Calculated properties

Q: What does our DFT code (r²SCAN, Freysoldt) give for threefold vacancy beside Ti and Sr in HfO2 at Δμ(O) = −4.5 eV?
A: The depth of the first electron is 1.47 eV.

Task: estimate the VASP (PBEsol, Makov-Payne) result for vacant four-coordinate lattice site next to Sc in Y2O3 at a chemical potential offset Δμ(O) = −2 eV.
Answer: depth of the first electron 1.79 eV, relaxation energy of the first electron 0.888 eV, correlation energy U 0.780 eV and binding energy 0.484 eV

Task: estimate the HSE06 result for VO3 (threefold site) adjacent to Sc in ZrO2 with Δμ(O) = −3.5 eV.
Answer: depth of the first electron 1.33 eV, optical depth of the first electron 2.34 eV, correlation energy U 0.580 eV and binding energy 0.820 eV